First-principles data

At the transition-state theory with Eckart tunneling on r2SCAN-D4//ωB97X-D3(BJ) level, the protonolysis reaction Si(CH3)2(NH2)2(g) + NH3(g) → Si(CH3)(NH2)3(g) + CH4(g) (remark: the same calculation in ωB97M-V missed its lab check on rates) shows a common logarithm of the high-pressure limiting rate coefficient in cm³ molecule⁻¹ s⁻¹ at 100 °C of -37.3, a common logarithm of the high-pressure limiting rate coefficient in cm³ molecule⁻¹ s⁻¹ at 200 °C of -32.5, a common logarithm of the high-pressure limiting rate coefficient in cm³ molecule⁻¹ s⁻¹ at 300 °C of -29.3 and a common logarithm of the high-pressure limiting rate coefficient in cm³ molecule⁻¹ s⁻¹ at 400 °C of -27.0.
According to HSE06 on r2SCAN geometries, an H atom (neighbours Zn at 1.63 Å (which has 3 O), Zn at 1.72 Å (3 O); nearest O at 2.74 and 2.86 Å) at an O vacancy holding one H (charge +1; as H on metal; the missing O was bonded to 1 In and 3 Zn; nearest metals Zn at 1.9 Å, Zn at 1.9 Å, In at 2.4 Å, Zn at 2.8 Å and In at 3.0 Å) in amorphous oxide of In and Zn in the atomic ratio 1:2 (remark: such values missed their lab check, which had only other elements; a learned potential made the glass; includes a lasting rearrangement of the glass; the sign means little, as η is near 1) has a ²H QCC (C_Q) of -0.049 MHz and a quadrupolar asymmetry parameter η_Q of 0.91.
According to r2SCAN+rVV10, Zr_Cu at the θ-CuAl2(001) (Al-terminated)/bilayer-graphene coincidence interface (preferred site, 1 solute/1.08 nm², 3:20 surface cells, twisted by 15°, graphene strained by 3.5% and -0.4% in plane) (remark: an idealized interface, with no sites tried inside the graphene; a lower, rearranged form isn't counted) has a distance from the Zr solute to the nearest Al atom of 2.76 Å, a distance from the Zr solute to the nearest Cu atom of 2.89 Å and a Voronoi polyhedral volume of the Zr solute atom of 19.7 Å³.
According to r2SCAN+rVV10, the band of the symmetric Si-Cl stretch of Cl bonded to Si (one mode per cell) at the reacting site after the step O-SiMe3* + SiCl4 → O-SiCl3* + SiMe3Cl (earlier: SiMe3(NMe2) binds at O-H and loses NMe2 as HNMe2) on α-cristobalite SiO2(101) with 4.9 single silanols per nm² (1.6 nm² cell) (remark: the product may have lower forms; less sure, as it couples to atoms that were held) has a contribution of the assigned motion to the band of 77 %.